DFT results

compound	case	theory	remark	hole capture cross section by direct multiphonon emission at 300 K for the defect in charge state -1 [cm²]
baddeleyite-type HfO2	nearest-neighbor C_O–H_i pair, O site surrounded by 4 Hf atoms averaging 2.20 Å away, m_tot(q = 0) = 1 μB, m_tot(q = -1) = 0 μB, q = 0 not in its ground-state configuration	DD-r²SCAN + one-dimensional multiphonon theory with HSE06 coupling	one charge is never the lowest (negative U); the host also self-traps holes; other routes probably dominate; such values missed their lab check badly, and real capture can be far faster	1.7e-23
wurtzite GaN	nearest-neighbor F_N–V_Ga pair, spin magnetic moments of 1 and 0 μB in charge states 0 and -1, respectively	r²SCAN + one-dimensional multiphonon theory with HSE06 coupling	from an extrapolated curve; other routes probably dominate; such values missed their lab check badly, and real capture can be far faster	5.5e-17